Calculated properties

* Mg15HgIn4 in P4/mmm, #123: r²SCAN density 3.90 g/cm³, E_hull (compound itself excluded from the hull) 10 meV per atom, cohesive energy of the solid 1.90 eV atom⁻¹, total DOS at the Fermi energy 0.40 per eV per atom
* Zr5S2 in C2/c, #15, (11-1) surface plane: r²SCAN work function φ 3.28 eV
* AgCd2GaSe4 in I-42m, (110) surface: r²SCAN+rVV10 surface energy per unit area 0.48 J m⁻²
* ScTiO3 in R-3, #148: r²SCAN+U modulus of rigidity (G) 58 GPa, Young's modulus E 158 GPa
* GaTi4N3 in P63/mmc, #194: r²SCAN modulus of rigidity (G) 158 GPa, Young's modulus E 382 GPa
* K2Ag2HfTe4 in C222: HSE calculated direct gap Eg^dir 2.16 eV
* Tb2W2C3 in C2/m: r²SCAN K0 179 GPa
* Sc2Mo in P4/nmm, #129: r²SCAN (remark: the magnetic order is undecided) highest magnetic moment on any atom 0.40 μ_B, saturation magnetisation μ_0M_s 0.11 T, absolute spin polarisation at the Fermi level 23 %, min(E_non-FM) − EFM 2 meV per magnetic atom